First-principles data

r2SCAN gives La2 Pd1 Pt1 Si4 (Amm2) a formation enthalpy of -1.00 eV per atom.
r2SCAN + SOC gives RbAgLa2Br8 (P2/m) a magnitude of the valence-band spin splitting of 0.00 meV, a linear spin-splitting coefficient for holes of 0.00 eV Å, a spin splitting Δ_CB of 0.00 meV and a spin-splitting coefficient α_CB of 0.00 eV Å.
r2SCAN gives Cu2 La8 Mg1 (C2/m) a formation enthalpy of -0.06 eV per atom.
r2SCAN gives Ba1 Ca2 Sn1 (Cmcm) a bulk modulus of 22 GPa.
r2SCAN predicts that Lu1 Np1 O4 (R-3m) has an electron effective mass of 8.80 mₑ.
r2SCAN predicts that As2 Ba1 Ca1 O7 (P-1) has a r²SCAN bandgap excluding SOC of 4.56 eV.
r2SCAN gives Co1 Pt2 (P-3m1) a Fermi-level DOS including spin-orbit effects of 0.83 per eV per atom and a cohesive energy with SOC of 5.07 eV per atom.
r2SCAN predicts that Ga2 La1 Ni1 Pd1 (P4/nmm) has an unscreened free-carrier plasma energy ħω_p of 4.04 eV, a lowest principal unscreened plasma frequency of 2.82 eV, a lowest plasmon energy ħω_pl of 12.85 eV, a LSPR quality factor −ε′/ε″ (λ = 633 nm) of 0.38, a solar absorptance at zero transmittance of 37 % and a light transmittance τ_v of a 10 nm layer of 32 %.